Simulation summary

## bare Mo(110), reaction Hf(NMe2)4 → C8H23HfN4* + H* (by C-H scission; Hf(NMe2)4 = tetrakis(dimethylamido)hafnium) at a full inhibitor layer of ethanol (bound by EtOH → C2H5O* + ½ H2; 5.9 per nm²), less one molecule per cell,, 1.54 nm² cell, gas at 10 Pa
transition-state theory on optB88-vdW//r2SCAN+rVV10 results
remark: not checked against measurements; assumes that the H is carried off; the reference layer relaxed to a lower form; with estimated vibrations
lg(r_net / s⁻¹) per site, competing pathways excluded, T = 150 °C: -11.3
lg(r_net / s⁻¹) per site, competing pathways excluded, T = 250 °C: -10.4
lg(r_net / s⁻¹) per site, competing pathways excluded, T = 350 °C: -9.7

## gas-phase reaction MoO2Br2 + SiH4 → MoO2HBr + SiH3Br
transition-state theory on ωB97M(2)//PBE0-D3(BJ) results
remark: not checked against measurements
lg(k′/s⁻¹) at 200 °C and 100 Pa coreactant partial pressure, pseudo-first-order: -9.7
lg(k′/s⁻¹) at 300 °C and 100 Pa coreactant partial pressure, pseudo-first-order: -7.5
lg(k′/s⁻¹) at 400 °C and 100 Pa coreactant partial pressure, pseudo-first-order: -5.9